First-principles data

Ba2 H3 I1 [P-3m1, No. 164], neutral vacancy on the I sublattice, 24-atom cell, from the pure elements by WC (remark: doubtful: it includes the strain energy of another functional's geometry) => defect formation enthalpy ΔHf 3.8 eV
Cr3Rh4 [I4/mmm], (100) surface, 5.3 Å film by HSE06 (remark: doubtful: the cells may differ in a second way, such as a distortion that only some of them made, so their differences needn't come from the stated change) => DOS near EF (about ±0.2 eV) 0.625 states/eV per atom